Compound, Method, Remark, Nearest Co neighbor distance in the transition-state geometry of the most favorable hop [Å], h_TS of the easiest hop (zero at the clean surface's outermost atom) [Å], Bader charge at the transition state of the lowest-barrier hop [e], Adatom spin moment magnitude (Hirshfeld) at the lowest-barrier hopping saddle point [μ_B]
isolated Ru atom on Co(0001) precovered with 1/4 monolayer of I, RPBE, the added element's arrangement is assumed, 2.41, -0.32, 0.07, 2.02